Simulation summary

Calculations on the etch step (*O)2SiF2 + Cl(g) → (*O)SiClF2 + *O• (Cl• breaking the Si-O back bond, from the Si side; once the site has reacted with 1 HF) on α-cristobalite SiO2(101), θ(F) = 4.9 nm⁻² (1.63 nm² cell) with transition-state theory on HSE06-D3(BJ)//r2SCAN+rVV10 (remark: this method missed its lab check on barriers; semilocal DFT tends to lower or remove radicals' barriers) yield a log10 of the rate constant of crossing the barrier in s⁻¹ (from the adsorbed state, 25 °C) of -15.2 and a log10 of the rate constant of crossing the barrier in s⁻¹ (from the adsorbed state, 250 °C) of -3.4.